Simulation summary

Crystal  Symmetry  System  Theory  Remark  Result  lab value
MoTi3Si3Ge  Pmm2  +0.8% biaxial strain in the (100) plane  r2SCAN  -  N(E) within ~0.2 eV of EF 0.510 states/eV per atom; E(ε) − E(0) 1.235 meV atom⁻¹; average of the two in-plane principal stresses (tension taken as positive) 1.687 GPa  -
wurtzite AlP  P63mc  on the lattice of GaP  HSE06@PBE  -  calculated lowest direct bandgap 3.190 eV  unstrained AlP (zincblende, F-43m): smallest direct gap 3.63 eV (at zone centre, extrapolated to 0 K)
NiPt2Co  R3m  -  AM05  -  N(E) within ~0.2 eV of EF 1.121 states/eV per atom; Fermi velocity averaged over the Fermi surface 3.617 10⁵ m/s; near-EF spin polarization -57.53 %; max. atomic spin moment ms 1.962 μB  -
ordered Ga0.5Al0.5N  P3m1  +0.5% biaxial strain in the (0001) plane  BLYP  -  calculated band gap Eg 2.56 eV  -
TaBiPb2O6  Amm2  +3% biaxial strain in the (100) plane, other dimensions held  PBEsol  -  mean nearest-neighbour (NN) spacing 2.082 angstrom; shortest bond length from Ta to its first coordination sphere 1.839 angstrom; longest Ta–X distance (X = first-shell neighbor) 1.925 angstrom  -
Cu3Ba2ScO7  Pmmm  -  SevenNet-0 (machine-learned potential)  -  cell volume per atom 13.3 Å³ per atom  -
PbGeBr6  P312  -  r2SCAN+D3(BJ)  without LO-TO splitting  top zone-centre optical mode 218 cm^-1  -
Ni4CoSi10  R-3m  -2.25% uniaxial strain along [0001]  r2SCAN  -  cell volume per atom 12.6 Å³ per atom  -
SnSi5C6  P3m1  +1.2% biaxial strain in the (0001) plane  PBE  -  unit cell dimension a 3.215 angstrom; c-axis lattice parameter 15.63 angstrom; mass per unit volume 3.930 g/cm^3; mean nearest-neighbour (NN) spacing 1.912 angstrom; shortest bond length from C to its first coordination sphere 1.853 angstrom; longest C–X distance (X = first-shell neighbor) 2.070 angstrom  -
ordered Ge0.25Si0.75O2  C2  +2.4% uniaxial strain along [010]  PBEsol  -  longest O–X distance (X = first-shell neighbor) 1.744 angstrom; average transverse strain 0.045 %  -
Cr2Nb3N5  C2/m  +2.4% biaxial strain in the (100) plane  PBE  -  unit cell dimension a 9.699 angstrom; lattice parameter b 4.415 angstrom; c-axis lattice parameter 6.980 angstrom; mass per unit volume 7.236 g/cm^3; mean nearest-neighbour (NN) spacing 2.107 angstrom; shortest bond length from N to its first coordination sphere 2.050 angstrom  -
PbSiGe2  P-4m2  +1.2% uniaxial strain along [100]  r2SCAN  doubtful  N(E) within ~0.2 eV of EF 0.054 states/eV per atom  -
YScN2  P3m1  -  PBE  -  directionally averaged hole effective mass (harmonic mean) 0.460 m_0; VRH shear modulus G 50.01 GPa; aggregate Young's modulus Y (VRH) 133.0 GPa; C11 184.7 GPa; C12 137.2 GPa  -
ordered GaP0.5As0.5  Cm  -  PBE  -  cell volume per atom 22.2 Å³ per atom  -
NiCo2Ge6  P-3m1  -  MACE-MPA-0 (machine-learned potential)  -  cell volume per atom 15.4 Å³ per atom  -
ordered Mg0.8Cd0.2O  Immm  -  SevenNet-l3i5+D3(BJ) (machine-learned potential)  -  cell volume per atom 10.2 Å³ per atom  -